Computed values

We ran DFT (r2SCAN) on neutral antisite magnesium on the titanium sublattice (MgTi) in MgTi2Pt2 in P4/mbm, #127 (relative to the pure elements, supercell of 30 atoms) and found that its defect formation enthalpy ΔHf is 0.58 eV.
We ran r2SCAN+rVV10 on a neutral H interstitial in CoPd6Zn in P4/mmm (32-atom cell, from the pure elements) (remark: doubtful: it includes the strain energy of another functional's geometry) and found that its defect formation enthalpy ΔHf is -0.13 eV.
When neutral antisite antimony on the iron sublattice (SbFe) in filled skutterudite BaFe4Sb12 (relative to the pure elements, supercell of 34 atoms) is calculated with DFT-PBEsol, the defect formation enthalpy ΔHf is 1.63 eV.
When a neutral titanium vacancy defect (VTi) in Mg2TiRh4In in P4/mmm, #123 (relative to the pure elements, supercell of 32 atoms) is calculated with r2SCAN+D3(BJ), the defect formation enthalpy ΔHf is 5.02 eV.